Calculated properties

We ran r2SCAN+rVV10 on Cd3Y in Cmcm, no. 63 and found that its G is 26 GPa and its Young's modulus is 68 GPa.
When Au3Y in Pmmn, no. 59 is calculated with r²SCAN, the G is 28 GPa and the Young's modulus is 78 GPa.
When Rh3Mg2Si in Cmmm, no. 65 is calculated with r²SCAN, the G is 92 GPa and the Young's modulus is 232 GPa.
We ran r2SCAN+rVV10 on BePr2Sb4 in P-4m2, no. 115 and found that its G is 36 GPa and its Young's modulus is 92 GPa.